| compound | symmetry | case | method | remark | result |
|---|---|---|---|---|---|
| Al2O3-on-silicon system with (001) substrate orientation | - | O atom (bonded to 1 Si at 1.58 Å and 1 Al at 1.77 Å with an angle of 148°; 3.0 Å from the defect's centre; 0.2 Å into the amorphous Al2O3 from the interface) at a Si dangling bond (backed by two Si and one O) with P in place of the Si (charge -2; 0.5 Å into the Si from the interface) in a stack | PBEsol ΔSCF on HSE06 geometries | atoms' shifts narrowly missed their lab check; one small model of the interface; includes a wider rearrangement of the stack; the defect has rebonded away from its first site | O 1s chemical shift from the average binding energy in the bulk-like region of the amorphous Al2O3 in the absence of the defect -2.27 eV; O 1s binding energy shift due to initial-state effects, relative to the line averaged over the interior of the amorphous Al2O3 before the defect is introduced -1.47 eV; O 1s binding energy shift arising from final-state effects, relative to the average line inside the amorphous Al2O3 in the absence of the defect -0.80 eV |
| a-InGaZnO (In:Ga:Zn = 2:1:3) | - | O atom (bonded to 3 Zn at 1.81 to 1.94 Å), quenched, defect-free, sample ID 5 | LAK on r2SCAN geometries | such values missed their lab check; a learned potential made the glass | nuclear quadrupole coupling constant C_Q of ¹⁷O 4.57 MHz |
| a-HfO2/a-SiO2 between TiN(001) electrodes with 1.7 extra O atoms per nm² | - | O atom (bonded to 3 Hf at 2.07 to 2.45 Å and 1 Ti at 2.10 Å; 3.3 Å from the defect's centre; 2.0 Å into the amorphous HfO2 from the electrode's outer plane) at interstitial H (4.0 Å into the amorphous HfO2 from the electrode's outer plane) in a stack | PBEsol ΔSCF on r2SCAN geometries | atoms' shifts narrowly missed their lab check; one small model of the interface; the stack has a lower, rebuilt form; includes a wider rearrangement of the stack; the oxide's binding energies are probably too high | O 1s CEBE (zero at EF, scale calibrated to one measured line) 531.07 eV |
| a-InGaZnO (In:Ga:Zn = 3:1:1) | - | O atom (bonded to 3 In and 1 Zn; 2.82 Å from the defect) at an O vacancy with one H 2.7 Å away (charge -1; as H on metal; the missing O was bonded to 4 In; the metals nearest to the vacant site are In at 1.9 Å, In at 2.3 Å, In at 2.6 Å, In at 2.7 Å and In at 2.8 Å) | r²SCAN | not checked against measurements; a learned potential made the glass; it may ionize in a larger cell; metals trap two of the electrons, and in HSE06 such forms are almost never as stable as charge +1; without the cell's charged background, about 0.2 eV higher per unit of positive charge; with the core hole its sign may differ | initial-state O 1s core-level shift (CLS) from the mean O binding energy in the defect-free film -0.07 eV; initial-state contribution to the O 1s binding energy shift, referenced to the same atom with no defect present 0.07 eV |
| clean Si0.5Ge0.5(100)-p(2×2) surface with buckled dimers | - | one impact of a neutral 50 eV Ar atom, incident at 30° from the normal, on a line that passes 1.60 Å from Ge 1.5 Å below the top and 0.75 Å from Ge 2.9 Å below the top, slab at 0 K, at the moment of the greatest force on the projectile | r2SCAN+rVV10 on r2SCAN geometries | not checked against measurements; one trajectory, not a mean | P.E. w.r.t. the resting slab and a non-interacting projectile 25.94 eV |
| bare Cu2O(111) | - | reaction Cu* + HfCl4(g) → [1 Hf in Cu's place, with 3 Cl adsorbed]* + CuCl(g) at a top Cu atom (originally bonded to 1 O), 1.24 nm² cell | RPBE//r2SCAN+rVV10 | not checked against measurements; a state may be metastable | conversion-step reaction energy (negative = exothermic) -0.24 eV |
| hexagonal La2O3 | P-3m1 | Si on La's site next to a vacancy of O, charge +3, on the O site with 6 La at 2.73 Å and the O site with 4 La at 2.37 to 2.45 Å, atom: O with 1 Si at 1.66 Å and 3 La at 2.57 to 3.16 Å, 1.7 Å from the defect | PBEsol ΔSCF on r2SCAN geometries | such values missed their lab check | ΔEB(O 1s) relative to the same site in the perfect lattice 1.22 eV; O 1s XPS chemical shift vs. the mean of all oxygen sites in the defect-free crystal 1.34 eV |
| aqueous [Ga(C5H10NO2S)(H2O)4]²⁺ ion | - | octahedral, singlet, ligand bound by 1 amine N and 1 carboxyl O; ligand, in any protonation state: L-methioninate | ωB97M-V/SMD//B3LYP-D4 with 12 explicit outer waters | - | total IAO charge on the outer water molecules 0.59 e |
| monoclinic (P21/c) ZrO2 with Sc on 12.5% of the cation sites and compensating vacancies on 3.12% of the O sites | - | clamped to the polar phase's (001) plane at +2% biaxial strain, in its own lowest orientation, one quasi-random Zr28Sc4O62 cell | r²SCAN | not checked against measurements | smallest pseudocubic lattice constant 5.174 angstrom; intermediate pseudocubic lattice parameter 5.175 angstrom; longest cell edge in the pseudocubic setting 5.356 angstrom |
| α-cristobalite SiO2(101) with 4.9 single silanols per nm² | - | etch step (*O)SiF(CH3)2 + HCl(g) → *OH + SiClF(CH3)2(g) (HCl breaking the last Si-O back bond), 1.63 nm² cell | RPBE//r2SCAN+rVV10 | not checked against measurements | E_ads of the reactant (negative if bound) 0.00 eV; energy of the separated products relative to the separated reactants 0.09 eV; E(adsorbed products) − E(separated reactants) 0.19 eV; energy required to desorb the volatile reaction product -0.10 eV |
| β-gallium oxide | C2/m, #12 | Os atom occupying a Ga lattice site (Os_Ga), charge +1, spin 1, on the Ga site with 6 O at a mean 2.00 Å, about Cs symmetry, nucleus: O with 2 Ga at 1.88 Å and 1 Os at 1.96 Å, 1.96 Å from the atom with the most spin | r2SCAN on HSE06 geometries | - | CQ(¹⁷O) 5.98 MHz; local spin population from Voronoi analysis 0.145 electrons |
| ruthenium (0001) bearing a complete H adlayer in the fcc positions | - | surface Ru atom (bonded to 2 H and 9 Ru; level with the adsorbate-free surface's top heavy atom) beside intact adsorbed CF2, surface coverage 0.99 nm⁻² | r2SCAN ΔSCF on r2SCAN+rVV10 geometries | its lab check passed, but had no case like this; at best metastable, as a reacted form is lower; a bond of the surface opens | binding energy of the Ru 3d5/2 photoemission line (zero at the Fermi level, calibrated using one measured line) 279.73 eV; ruthenium 3d5/2 core-electron binding energy shift (ΔCEBE) from the same level in the substrate -0.26 eV; initial-state contribution to the Ru 3d5/2 core-level shift relative to the substrate peak -0.16 eV; final-state component of the Ru 3d5/2 CLS (referenced to the substrate line) -0.10 eV |
| ordered Hf0.5Zr0.5O2 | Pc, #7 | Zn atom occupying a Hf lattice site (Zn_Hf), net spin moment: 1 μB for charge -1, 0 μB for charge -2 | r²SCAN | one charge is never the lowest (negative U); this method missed its lab check | (−2/−1) defect level above the top of the valence band 0.37 eV; (−2/−1) defect level below the bottom of the conduction band 4.09 eV |
| a-InGaZnO (In:Ga:Zn = 2:1:2) | - | Zn atom (bonded to 4 O and 1 H; to 4 O without the defect; 1.97 Å from the defect) at an O vacancy with one H 2.2 Å away (charge -1; as H on metal; the missing O was bonded to 3 In and 1 Ga; the metals nearest to the vacant site are Ga at 1.6 Å, In at 2.2 Å, In at 2.5 Å, In at 2.5 Å and Ga at 3.4 Å) | HSE06 on r2SCAN geometries | such values missed their lab check; a learned potential made the glass; it may ionize in a larger cell; metals trap two of the electrons, and in HSE06 such forms are almost never as stable as charge +1 | ⁶⁷Zn quadrupolar coupling constant C_Q 25.7 MHz |
| a-InGaZnO (In:Ga:Zn = 2:3:1) | - | O atom (bonded to 1 In and 2 Ga; 2.71 Å from the defect) at interstitial H (charge -1; as a hydroxyl; nearest metals Ga at 2.3 Å, In at 2.7 Å, In at 2.8 Å, In at 3.1 Å and Ga at 3.2 Å) | LAK on r2SCAN geometries | such values missed their lab check; a learned potential made the glass; it may ionize in a larger cell; metals trap two of the electrons, and in HSE06 such forms are almost never as stable as charge +1 | nuclear quadrupole coupling constant C_Q of ¹⁷O 5.64 MHz |
| HfO2-on-silicon system with (001) substrate orientation | - | O atom (bonded to 4 Hf at 2.09 to 2.26 Å; 2.5 Å from the defect's centre; 3.9 Å into the amorphous HfO2 from the interface) at an O vacancy (charge 0; 5.3 Å into the amorphous HfO2 from the interface) in a stack | PBEsol ΔSCF on HSE06 geometries | atoms' shifts narrowly missed their lab check; one small model of the interface | O 1s chemical shift from the average binding energy in the bulk-like region of the amorphous HfO2 in the absence of the defect -0.11 eV; O 1s binding energy shift due to initial-state effects, relative to the line averaged over the interior of the amorphous HfO2 before the defect is introduced 0.03 eV; O 1s binding energy shift arising from final-state effects, relative to the average line inside the amorphous HfO2 in the absence of the defect -0.14 eV |
| SiHI2 adsorbed on Ru/Si-terminated CsCl-type RuSi(110) precovered with 7.2 Cl per nm² | - | 0.97 nm² cell | rev-vdW-DF2 | the layer rearranges into a higher form than its reference, and a lower one may exist | nearest surface Ru distance from adsorbate I 2.74 angstrom; nearest surface Ru distance from adsorbate Si 2.41 angstrom; longest iodine-silicon bond length in the adsorbate 2.62 angstrom; intramolecular Si–H bond length of the adsorbed species 1.48 angstrom |
| Al3Ti | I4/mmm | free-standing 1.06 nm diameter [001] nanowire, D022 structure, 48 atoms per repeat, as Al36Ti12 | PBEsol on rescaled r2SCAN geometries | this method missed its lab check on elements' work functions; partly reconstructed from the ideal cut | work function 4.08 eV |
| mono-F-terminated Ge(100)-(2×1) (one F bonded to each dimer atom) | - | etch step (*Ge)GeF3 + Br(g) → *Ge• + GeBrF3(g) (Br• breaking the last Ge-Ge back bond; once the site has reacted with 2 F2), A = 1.28 nm² per surface cell | rev-vdW-DF2//r2SCAN+rVV10 | not checked against measurements; other bonds change too | reaction energy of the product desorption step 0.52 eV |
| cubic copper | Fm-3m, #225 | bound vacancy–bromine pair, equilibrated vacancies, P_HBr = P_H2 = 1 bar, provided no compound phase forms | RPBE on rescaled r2SCAN geometries | not checked against measurements | log₁₀ ceq (dissolved Br atoms per host atom, T = 100 °C) -41.2; log₁₀ ceq (dissolved Br atoms per host atom, T = 400 °C) -24.8; log₁₀ ceq (dissolved Br atoms per host atom, T = 800 °C) -17.2 |
| wurtzite AlN | P63mc | Na on Al's site, charge -1, spin 1/2, about Cs symmetry, nucleus: Na with 4 N at 2.17 to 2.22 Å, part of the defect, 2.22 Å from the atom with the most spin | PBEsol on HSE06 geometries | - | ²³Na quadrupolar coupling constant CQ 4.76 MHz; local spin population from Voronoi analysis 0.027 electrons |
| aminated monoclinic HfO2(001), with 3.8 bridging NH2 and 3.8 bridging OH per nm² | - | Mo atom (in ClMoO2; bonded to 2 O and Cl, and to N and O of the surface) of the adsorbed product of the step N-H* + MoO2Cl2 → N-MoO2Cl* + HCl, coverage 0.95 per nm² | r2SCAN on r2SCAN+rVV10 geometries | the surface is metastable, as it has a lower form; the product may have lower forms; less sure, as electrons probably drifted into a level that the hole pulls down | QTAIM charge of Mo in the presence of the core hole, including the hole's charge 2.21 e; number of electrons gained by the adsorbate on core-hole formation from Bader analysis, which overestimates the charge transfer 0.63 |
| the aqueous cleavage of the In-O bond of In(OH)2(H2O)-OSi(OH)3 (a cluster model of a silicate of In) by HF | - | 3 further explicit waters, etchant at 1 mol/L, a path on which the metal first binds the new group | PBE0-D3(BJ)/SMD//B3LYP-D4 | this method missed its lab check; the metal has fewer neighbors than in many solids, so may react far more easily than its film; the metal may hold too few waters; ωB97M-V's barriers on metals are below measured ones; forms with a further bridge, which can be much lower, were left out | ΔG‡(25 °C, largest rise from reactants or any earlier minimum) 35.6 kJ mol⁻¹; log10 of the reaction rate per bond in 1/s from the Eyring equation at 25 °C with 1 M etchant 6.6 |
| bare Pt(111) surface | - | ordered monolayer of the carboxylic acid C12H22O2 (R-COOH → RCOO* + ½ H2, R = undec-10-enyl), grafting density 4.28 molecules/nm², 2 per simulation cell | optB88-vdW on rev-vdW-DF2 geometries | not checked against measurements | grafting energy per molecule from the vapour onto the ungrafted surface (favourable when negative) -1.50 eV |
| 4H-SiC(000-1) with all other sites capped by H | - | reaction Si2H6(g) → SiH3* + SiH3* (dissociative adsorption) at two neighbouring top atoms (bare C and bare C), lateral cell area of 0.98 nm² | ωB97M-V//r2SCAN+rVV10 | not checked against measurements | reactant adsorption energy (negative if bound) -0.48 eV; energy of the product relative to the separated reactants -5.14 eV |
| gas-phase dissociation ZrCl4(NCMe)⁻ (rearranged) → ZrCl3(NCMe) + Cl⁻ | - | NCMe: acetonitrile | ωB97M-V//ωB97X-D3(BJ) | not checked against measurements; the ion may have a lower form | dissociation energy at 0 K 2.35 eV |
| rhombohedral lanthanum aluminate | - | Cr atom occupying an Al lattice site (Cr_Al), net spin moment: 1 μB for charge +2, 2 μB for charge +1 | HISS | this method missed its lab check | (+1/+2) defect level above the top of the valence band 0.41 eV; (+1/+2) defect level below the bottom of the conduction band 5.75 eV |
| bare α-Al2O3(0001) | - | band of the Si-O stretch of O bonded to three Al and Si (mixed with the symmetric Al-O stretch of O bonded to three Al and Si; one mode per cell) at the reacting site after the step SiMe2(NMe2)2 → SiMe2(NMe2)* + NMe2*, 1.4 nm² cell | rev-vdW-DF2 | not checked against measurements; other bonds also changed, which the equation doesn't show; the product may have lower forms | infrared intensity I⊥ (per cell, field perpendicular to the surface plane) 91 km/mol |
| near-interface O vacancy complexed with 2 H atoms at Al2O3/GaN(0001) | - | Ga-face (0001) GaN/a-Al2O3 interface 1, 4.8 Å into the Al2O3 | r²SCAN | one site in one model; a lower state of another sort isn't counted; a lower structure may be missing; the passivant doesn't stay bonded at the defect; a nearby site is lower; includes a wider rearrangement of the stack; not checked against measurements | binding energy (positive if bound) relative to 2 separate atoms of interstitial H 5.1 Å into the amorphous Al2O3 (Fermi level at the VBM of GaN) -2.51 eV |
| gas-phase abstraction Ir(EtCp)(CO)2 + H → Ir(cyclo[C(CHCH3)CHCHCHCH])(CO)2 + H2 | - | - | ωB97M-V//ωB97X-D3(BJ) | - | Eckart transmission coefficient for the highest-energy transition state at 100 °C 3.7; Eckart transmission coefficient for the highest-energy transition state at 200 °C 2.2; Eckart transmission coefficient for the highest-energy transition state at 300 °C 1.7; Eckart transmission coefficient for the highest-energy transition state at 400 °C 1.5 |
| an N dangling bond (backed by two Si and one Al) with added H near the interface of Si3N4 on the polar faces of Al0.25Ga0.75N | - | 1.1 Å into the amorphous Si3N4 from interface 1, the metal face, (0001), of Al0.25Ga0.75N against Si3N4 | r²SCAN | one site in one model; a lower structure may be missing; not checked against measurements | energy gain on capture of a neutral H atom from vacuum (Fermi level at the centre of the Al0.25Ga0.75N gap, positive if exothermic) 3.60 eV; H removal energy referenced to the free atom at EF = Ev + Eg of Al0.25Ga0.75N (positive if bound) 2.15 eV |
| a-InGaZnO (In:Ga:Zn = 5:1:6) | - | Zn atom (bonded to 3 O and 1 H; to 4 O without the defect; 1.74 Å from the defect) at an O vacancy holding two H (charge +2; as one H on metal and a hydroxyl; the missing O was bonded to 1 In and 2 Zn; nearest metals Zn at 1.9 Å, Zn at 2.0 Å, In at 2.2 Å, Zn at 2.7 Å and Zn at 3.1 Å) | r²SCAN | such values missed their lab check; a learned potential made the glass | ⁶⁷Zn quadrupolar coupling constant C_Q -30.2 MHz; electric field gradient asymmetry parameter 0.18 |